DFT results

LaBaCl5 [C2/c] | r2SCAN+rVV10 | calculated bandgap energy: 4.46 eV
VInCsCl6 [P312] | r2SCAN+U+rVV10 | formation energy from the elements: -1.69 eV per atom
Ni12SrB6 [R-3m] | DFT-r2SCAN | Sr 4d PDOS at EF (states/eV/Sr atom): 0.17 | Ni 3d PDOS at EF (states/eV/Ni atom): 0.53 | B 2p PDOS at EF (states/eV/B atom): 0.27
α-GaO(OH) [Pnma] | DFT-HSE06 | calculated bandgap energy: 5.46 eV; vs experiment: GaO(OH) (α, Pnma): optical gap = 5.27 eV (direct allowed transition, sol-gel dip-coated film on quartz, UV-VIS absorption)
SnCr2Na2Se6 [C2/m] | DFT-r2SCAN | mean Bader effective charge QB of Na: 0.86 e | mean Bader effective charge QB of Cr: 1.29 e | mean Bader effective charge QB of Sn: 1.40 e | mean Bader effective charge QB of Se: -0.95 e
Al3RuSc12 [P4/mmm] | DFT-r2SCAN | average volume per atom: 21.4 Å3/atom
La4PtSe2S [P2/m] | r2SCAN+rVV10 | formation energy from the elements: -2.03 eV per atom
ordered YAs0.25P0.75 [Cmmm] | DFT-r2SCAN | g(EF): 0.074 per eV per atom